crystal & space group & theory & volume [Å^3/atom] \\
\hline
Zr$_{6}$C$_{2}$N$_{3}$O & C2/m, #12 & r²SCAN & 12.4 \\
Ti$_{4}$ZrHf$_{3}$As$_{4}$ & Amm2, #38 & HSE06 & 17.3 \\
Cd$_{5}$Se$_{3}$Te$_{2}$ & R3m, #160 & PBEsol & 30.5 \\
Cu$_{5}$Pt & P2/m, #10 & PBEsol & 12.1 \\
MgTa2Se4 & Pnnm & PET-MAD-S 1.6+D3(BJ) (machine-learned potential) & 20.2 \\
GaAl$_{2}$Ru$_{12}$ & I4/m, #87 & r²SCAN & 13.7 \\
NiRh$_{3}$Ru$_{4}$ & P-6m2, #187 & r²SCAN & 13.3 \\
Bi$_{4}$Ca$_{4}$SrBa$_{3}$S$_{2}$ & Amm2, #38 & HSE06 & 35.9 \\